First-principles data

r2SCAN+rVV10 on r2SCAN geometries run on initially bare Si(100), with buckled dimers (p(2×2)), after adding 10.2 Cl per nm², one impact of a neutral 25 eV Ar atom, incident along the normal, aimed at a point 0.1 Å from the highest Si atom, on a line that passes 1.85 Å from Cl 1.0 Å above the top and 0.10 Å from Si at the top, slab at 0 K, at the moment of the greatest force on the projectile (remark: not checked against measurements; one trajectory, not a mean) finished: potential energy (relative to the slab at rest and the projectile far away) = 15.19 eV
HSE06 hybrid DFT run on an O vacancy near the interface of HfO2/SiO2 on Si0.75Ge0.25(001) strained to Si, 2.6 Å into the amorphous SiO2 from interface 1, the upper (001) face of Si0.75Ge0.25 against SiO2, total charge 0, reaction: among the atoms of Si-Si + H2, a step that breaks H-H and forms Hf-O, Si-H and Si-H (remark: one path at one site in one model; a more direct path may be much lower; not checked against measurements) finished: energy of the transition state relative to the neutral site alone and H2 in the gas = 1.80 eV
DLPNO-CCSD(T)/CBS//B3LYP-D4 plus ωB97M-V/SMD solvation with no outer waters run on reaction [Y(HO2)2(H2O)5]⁺ + HO2⁻ ⇌ [Y(HO2)3(H2O)3] + 2 H2O in aqueous solution, ligand, in any protonation state: peroxide (remark: the same calculation in ωB97M-V/SMD missed its lab check; the method's mean absolute error on like measurements is 9.5 log units) finished: log10 of the binding constant at 25 °C = 13.6
CCSD(T)//ωB97X-D3(BJ) run on the gas-phase addition WOCl4 + BCl3 → W(BCl2O)Cl5 (remark: not checked against measurements) finished: reaction enthalpy at 298 K = -3.9 kJ/mol
RPBE//r2SCAN+rVV10 run on hydroxylated monoclinic ZrO2(-111) with 4.5 μ-OH per nm², after adsorbing 1.5 HF/nm², 1.33 nm² cell (remark: a rebuilt layer, which a real surface needn't reach) finished: shift of the vacuum level from the unmodified surface (against the potential deep in the slab) = 0.09 eV
LAK on r2SCAN geometries run on amorphous InGaZnO4, O atom (neighbours Zn at 1.90 Å (which has 4 O), Zn at 1.94 Å (4 O), Zn at 1.98 Å (4 O), In at 2.12 Å (4 O); 2.99 Å from the defect) at an O vacancy (charge +1; the missing O was bonded to 3 In; nearest metals In at 1.9 Å, In at 2.0 Å, In at 2.2 Å, Zn at 3.1 Å and In at 3.2 Å) (remark: not checked against measurements; a learned potential made the glass; it may ionize in a larger cell; this form is never the stable one in HSE06) finished: isotropic ¹⁷O hyperfine coupling = -70.4 MHz, principal ¹⁷O hyperfine value (smallest in size) = -57.7 MHz, principal ¹⁷O hyperfine value (middle in size) = -57.9 MHz, principal ¹⁷O hyperfine value (largest in size) = -95.7 MHz
ωB97X-D3(BJ) run on gaseous WH2Cl⁺, triplet, cation of: chlorodihydridotungsten finished: W-H distance (center to ligand) = 1.681 Å, W-Cl distance = 2.144 Å, Cl-W-H angle = 111 degrees, H-W-H angle = 114 degrees
RPBE//rev-vdW-DF2 run on BHCl* → BH* + Cl* on Co(0001) finished: activation barrier from the adsorbed reactant = 0.64 eV
r2SCAN meta-GGA run on amorphous In-Ga-Zn oxide (In:Ga:Zn = 2:1:1), Ga atom (bonded to 5 O; to 4 O without the defect; 3.51 Å from the defect) at an O vacancy holding one H (charge +1; as H on metal; the missing O was bonded to 1 Ga and 2 Zn; nearest metals Ga at 1.9 Å, Zn at 2.0 Å, Zn at 2.8 Å, Zn at 3.0 Å and Zn at 3.3 Å) (remark: not checked against measurements; a learned potential made the glass; without the cell's charged background, about 0.2 eV higher per unit of positive charge; with the core hole its sign may differ) finished: initial-state Ga 1s binding-energy shift (relative to its element's mean in the defect-free film) = -0.20 eV, initial-state Ga 1s binding-energy shift (relative to the same atom without the defect) = -0.04 eV
rev-vdW-DF2//r2SCAN+rVV10 run on amorphous Si3N4 with 4.3 NH2 and 4.3 NH per nm², reaction N-H* + Ru(cymene)(chd) → N-Ru(chd)(cymene·H)* (Ru(cymene)(chd) = (1,3-cyclohexadiene)(p-cymene)ruthenium), 1.16 nm² cell (remark: not checked against measurements; its edge-sharing tetrahedra may be unusually reactive; one patch of a glass that a learned potential made; the slab has a lower form) finished: reaction energy (from the separated reactants to the adsorbed products) = 0.49 eV
r2SCAN on r2SCAN+rVV10 geometries run on Ru(0001), with a quarter layer of O in hcp hollows (2×2), N atom (bonded to 3 C, and to Ru of the surface) of intact adsorbed NMe3, coverage 0.99 per nm² finished: Bader charge of N (ground state) = -1.08 e, Bader charge of N (with the core hole, counting its charge) = -1.11 e, adsorbate's gain of Bader electrons with the core hole (which overstates the charge transfer) = 0.34
r2SCAN meta-GGA run on hafnon (hafnium orthosilicate), phosphorus atom occupying a silicon lattice site finished: distance from the P atom to its nearest neighbour, O (charge -1) = 1.56 Å, displacement of the P atom from the lattice site (charge -1) = 1.08 Å